Calculations on hexagonal Ni2SbTe in P-6m2 with r2SCAN+rVV10 yield a density of 8.71 g/cm³, an energy above competing phases of 33 meV/atom, a cohesive energy of 4.00 eV/atom and a states at Fermi level of 0.58 per eV per atom. With DFT (r2SCAN), we obtain for Li3Ge in R3m a magnetic moment of 0.00 μB per atom. With DFT (r2SCAN), we obtain for tetragonal Mg2Rh4TlGe in P4/mmm a density of 10.21 g/cm³, an energy above competing phases of 16 meV/atom, a cohesive energy of 4.38 eV/atom and a states at Fermi level of 0.21 per eV per atom. Calculations on trigonal CdSb2O6 in P-31m with DFT (PBE) yield an electron mass in the lightest direction of 0.23 mₑ, an electron mass in the heaviest direction of 0.26 mₑ, a density-of-states mass of the electrons of 0.23 mₑ, an electrons' distance to the next band at their edge of 3.93 eV, an electrons' least distance to the next band, among the states near their edge of 3.83 eV and a hole mass in the lightest direction of 1.87 mₑ. Calculations on tetragonal YPt2Be2C in I4/mmm with DFT (r2SCAN) yield a formation energy of -0.64 eV per atom. Calculations on Ag2ZrCl6 in P-31m with hybrid DFT (HSE06) yield a calculated band gap of 3.54 eV. With DFT (r2SCAN), we obtain for hexagonal DyPt3Be2 in P6/mmm a density of 14.29 g/cm³, an energy above competing phases of -57 meV/atom and a states at Fermi level of 0.22 per eV per atom. Calculations on orthorhombic TiNiB in Cmcm (compare: mixture) with RPBE yield a volume in RPBE of 10.82 Å³ per atom and a formation energy in RPBE of -0.679 eV per atom. Calculations on orthorhombic MoI2F6 in Fmmm with r2SCAN, for the best-conducting or the mean polarisation yield a photon energy at which transitions between bands give an ε2 of 1 for the best-conducting or the mean polarisation of 0.50 eV and an energy of the lowest plasmon for the best-conducting or the mean polarisation of 3.03 eV. Calculations on hexagonal LiAuC2 in P-6m2 with hybrid DFT (HSE06) yield a calculated least direct gap of 2.47 eV. Calculations on orthorhombic ScIrSb in Pnma with DFT (r2SCAN) yield a calculated band gap of 0.00 eV. With an independent-particle absorption spectrum (r2SCAN+rVV10, shifted to HSE06's gap), we obtain for orthorhombic SnAs2S in Pmn21 (gap: HSE06, wavelength: 589, thickness: 500) a calculated height of the onset of absorption above the band gap of 0.21 eV, a spread of the onset of absorption between polarisations of 0.22 eV, an absorption coefficient at 589 nm of 18.12 per μm, a limiting solar efficiency of a film 500 nm thick of 23.7 %, a refractive index at 589 nm of 4.42 and a birefringence at 589 nm of 0.776. With DFT (r2SCAN), we obtain for hexagonal Mg2CrB6 in P6/mmm a density of 3.40 g/cm³, a cohesive energy of 5.14 eV/atom and a states at Fermi level of 0.23 per eV per atom. Calculations on monoclinic Tc4RuB2 in C2/c with DFT (r2SCAN) yield a density of 10.35 g/cm³, an energy above competing phases of 78 meV/atom, a cohesive energy of 6.48 eV/atom and a states at Fermi level of 0.75 per eV per atom. With hybrid DFT (HSE06), we obtain for rhombohedral Li2Al3O4N in R-3m a calculated band gap of 6.52 eV. Calculations on orthorhombic LiCuBe in Imma with DFT (PBE) yield a density of 3.76 g/cm³, an energy above competing phases of 60 meV/atom, a cohesive energy of 2.98 eV/atom and a states at Fermi level of 0.29 per eV per atom.